First-principles data

ScFe2Al4 [I4/mmm]
functional: r²SCAN
plasma frequency: 2.33 eV
rms Fermi velocity: 2.38 ×10⁵ m/s
resistivity times mean free path: 25.1 ×10⁻¹⁶ Ω m²
lowest plasma frequency: 1.97 eV
highest plasma frequency: 2.50 eV
resistivity times mean free path along best axis: 22.4 ×10⁻¹⁶ Ω m²

Ba2La3S6 [No. 12]
functional: r²SCAN+rVV10
plasma frequency: 2.19 eV
rms Fermi velocity: 4.30 ×10⁵ m/s
resistivity times mean free path: 45.0 ×10⁻¹⁶ Ω m²
lowest plasma frequency: 2.00 eV
highest plasma frequency: 2.46 eV
resistivity times mean free path along best axis: 37.0 ×10⁻¹⁶ Ω m²

CuInZr [No. 186]
functional: r²SCAN
plasma frequency: 2.27 eV
rms Fermi velocity: 3.77 ×10⁵ m/s
resistivity times mean free path: 39.7 ×10⁻¹⁶ Ω m²
lowest plasma frequency: 1.84 eV
highest plasma frequency: 2.46 eV
resistivity times mean free path along best axis: 35.0 ×10⁻¹⁶ Ω m²

Ca2Ge4InPt3 [No. 115]
functional: r²SCAN
plasma frequency: 5.08 eV
rms Fermi velocity: 7.26 ×10⁵ m/s
resistivity times mean free path: 14.4 ×10⁻¹⁶ Ω m²
lowest plasma frequency: 4.29 eV
highest plasma frequency: 5.44 eV
resistivity times mean free path along best axis: 12.8 ×10⁻¹⁶ Ω m²

MnPd2Au5 [Pbam]
functional: r²SCAN
plasma frequency: 5.06 eV
rms Fermi velocity: 7.84 ×10⁵ m/s
resistivity times mean free path: 16.3 ×10⁻¹⁶ Ω m²
lowest plasma frequency: 4.79 eV
highest plasma frequency: 5.22 eV
resistivity times mean free path along best axis: 14.9 ×10⁻¹⁶ Ω m²

ordered BaMg1.5Zn0.5Sn2 [No. 115]
functional: r²SCAN
plasma frequency: 4.36 eV
rms Fermi velocity: 10.4 ×10⁵ m/s
resistivity times mean free path: 31.0 ×10⁻¹⁶ Ω m²
lowest plasma frequency: 0.72 eV
highest plasma frequency: 5.32 eV
resistivity times mean free path along best axis: 21.2 ×10⁻¹⁶ Ω m²

NiPd2Cu [P4/mmm]
functional: r²SCAN
plasma frequency: 6.23 eV
rms Fermi velocity: 5.48 ×10⁵ m/s
resistivity times mean free path: 8.26 ×10⁻¹⁶ Ω m²
lowest plasma frequency: 6.21 eV
highest plasma frequency: 6.26 eV
resistivity times mean free path along best axis: 8.20 ×10⁻¹⁶ Ω m²

Co3B [I-4]
functional: r²SCAN
plasma frequency: 3.32 eV
rms Fermi velocity: 2.37 ×10⁵ m/s
resistivity times mean free path: 16.0 ×10⁻¹⁶ Ω m²
lowest plasma frequency: 3.17 eV
highest plasma frequency: 3.59 eV
resistivity times mean free path along best axis: 14.6 ×10⁻¹⁶ Ω m²

BaPdSn2Zn [No. 119]
functional: r²SCAN
plasma frequency: 4.80 eV
rms Fermi velocity: 7.77 ×10⁵ m/s
resistivity times mean free path: 16.9 ×10⁻¹⁶ Ω m²
lowest plasma frequency: 4.64 eV
highest plasma frequency: 5.10 eV
resistivity times mean free path along best axis: 16.8 ×10⁻¹⁶ Ω m²

Br3C2Ce2I2Sm2 [No. 12]
functional: r²SCAN+rVV10
plasma frequency: 1.69 eV
rms Fermi velocity: 4.08 ×10⁵ m/s
resistivity times mean free path: 73.8 ×10⁻¹⁶ Ω m²
lowest plasma frequency: 0.50 eV
highest plasma frequency: 2.76 eV
resistivity times mean free path along best axis: 28.2 ×10⁻¹⁶ Ω m²

Fe9HfZr2 [No. 166]
functional: r²SCAN
plasma frequency: 3.04 eV
rms Fermi velocity: 3.58 ×10⁵ m/s
resistivity times mean free path: 19.9 ×10⁻¹⁶ Ω m²
lowest plasma frequency: 2.62 eV
highest plasma frequency: 3.23 eV
resistivity times mean free path along best axis: 17.6 ×10⁻¹⁶ Ω m²

ordered RhIn0.8Ga0.2 [No. 123]
functional: r²SCAN
plasma frequency: 4.75 eV
rms Fermi velocity: 6.92 ×10⁵ m/s
resistivity times mean free path: 17.1 ×10⁻¹⁶ Ω m²
lowest plasma frequency: 4.72 eV
highest plasma frequency: 4.81 eV
resistivity times mean free path along best axis: 16.0 ×10⁻¹⁶ Ω m²

Co3MnScZr [No. 160]
functional: r²SCAN
plasma frequency: 3.30 eV
rms Fermi velocity: 3.02 ×10⁵ m/s
resistivity times mean free path: 15.2 ×10⁻¹⁶ Ω m²
lowest plasma frequency: 3.29 eV
highest plasma frequency: 3.31 eV
resistivity times mean free path along best axis: 15.1 ×10⁻¹⁶ Ω m²

ordered Cs1.5Na0.5UTe3 [No. 12]
functional: r²SCAN+rVV10
plasma frequency: 0.36 eV
rms Fermi velocity: 1.19 ×10⁵ m/s
resistivity times mean free path: 486 ×10⁻¹⁶ Ω m²
lowest plasma frequency: 0.05 eV
highest plasma frequency: 0.50 eV
resistivity times mean free path along best axis: 259 ×10⁻¹⁶ Ω m²

CuPt5Zn4 [No. 123]
functional: r²SCAN
plasma frequency: 7.16 eV
rms Fermi velocity: 10.5 ×10⁵ m/s
resistivity times mean free path: 10.5 ×10⁻¹⁶ Ω m²
lowest plasma frequency: 6.91 eV
highest plasma frequency: 7.64 eV
resistivity times mean free path along best axis: 10.3 ×10⁻¹⁶ Ω m²

Y5Al2Sb [I4/mcm]
functional: r²SCAN
plasma frequency: 1.85 eV
rms Fermi velocity: 2.01 ×10⁵ m/s
resistivity times mean free path: 32.2 ×10⁻¹⁶ Ω m²
lowest plasma frequency: 1.76 eV
highest plasma frequency: 1.89 eV
resistivity times mean free path along best axis: 32.0 ×10⁻¹⁶ Ω m²